DFT results

HSE06 gives Bi2ZrO4F2 [I4/mmm] a ΔHf of -2.34 eV atom⁻¹. r2SCAN predicts that the (001) surface of AcHO [P4/nmm] has a γ_surf of 0.49 J m-2. r2SCAN+rVV10 gives ordered Cs2Si2Te1.5Se3.5 [Cc] a bulk modulus of 12 GPa. r2SCAN+U gives V2WO6 [P-31m] a calculated E_gap of 0.66 eV. phonons alone in PBEsol, at 300 K predicts that Sc2SiBSe [P-6m2] has an electron mean free path λ (300 K) of 9.6 nm. DD-RSH-CAM with spin-orbit coupling gives ZnBe2O3 [Imm2] a calculated E_gap of 7.01 eV. r2SCAN+U gives LiVO2 [Cmc21] a bulk modulus of 123 GPa. HSE06+D3 predicts that Sb2OSeS [P21/m] has a crystal density of 5.87 g/cm3 and an E_hull (compound itself excluded from the hull) of 52 meV atom⁻¹. r2SCAN predicts that the (111) surface of ordered Ta0.75Nb0.25Tc [Im-3m] has a γ_surf of 3.46 J m-2. r2SCAN gives Cs5SnP3 [P21/c] a r2SCAN Boltzmann-transport lattice thermal conductivity κl along the best-conducting direction at 300 K of 0.29 W/(m·K). r2SCAN predicts that the (10-17) surface of CdGe8S [R3m] has a γ_surf of 0.96 J m-2. HSE06 gives V2F5 [C2/c] a calculated min. direct gap of 1.67 eV. HSE06 predicts that CsRbKSb [F-43m] has a smallest eigenvalue of the HSE06 hole effective mass tensor of 0.98 m0, a largest principal hole effective mass (HSE06) of 0.98 m0, a HSE06 minimum direct VB1–VB2 splitting near the VBM of 0.00 eV and an assured DOS mass md* for holes from HSE06 of 5.18 m0. HSE06 gives HgBeTe2 [I-42d] a calculated E_gap of 1.89 eV. PBEsol gives YNiZnSi2 [I-4m2] a magnetization M of 0.00 μB per atom. r2SCAN+U gives CuPtF4 [P-1] an average volume per atom of 12.5 Å³/atom. r2SCAN predicts that CaMnNI [Pmmn] has a crystal density of 4.52 g/cm3, an E_hull (compound itself excluded from the hull) of 97 meV atom⁻¹ and a cohesive energy of 3.94 eV atom⁻¹. r2SCAN predicts that Sr3Pb2Ti6SnO18 [Amm2] has a G of 39 GPa and a Young's modulus E of 99 GPa. r2SCAN+U predicts that V2Mo3O14 [Pc] has a high-frequency dielectric constant of 5.41, a min. optical phonon freq. of -62 cm⁻¹, a wavenumber of the highest vibrational mode at the Brillouin zone center with TO–LO splitting of 1066 cm⁻¹, a largest principal Born effective charge of Mo of 10.41 e and a largest principal refractive index of 2.56. r2SCAN+rVV10 gives InGa3 [Pm-3m] a spin polarization of the current (negative for minority spin) of 0.00 %, a vF (rms) of 15.54 10⁵ m/s, a smallest principal plasma frequency of 11.20 eV, a ρ0λ of 6.5 10⁻¹⁶ Ω m², a (ρλ)_min (best transport axis) of 6.5 10⁻¹⁶ Ω m² and a resistivity–mean free path product along the least favorable axis of 6.5 10⁻¹⁶ Ω m². r2SCAN gives LiRu7Rh4 [P-6m2] a bulk modulus of 242 GPa. r2SCAN+rVV10 gives Al2VS4 [R-3m] a maximum on-site magnetic moment of 2.29 μ_B, a saturation magnetic polarisation Js of 0.00 T and a magnetic energy difference ΔE = E_other − EFM (lowest-energy other order) of -119 meV per magnetic atom. PBEsol predicts that Ba4ScO4 [I4/m] has a G of 27 GPa and a Young's modulus E of 68 GPa. r2SCAN gives Cs4Cu2Cd5S8 [Pnc2] a ΔHf of -0.97 eV atom⁻¹.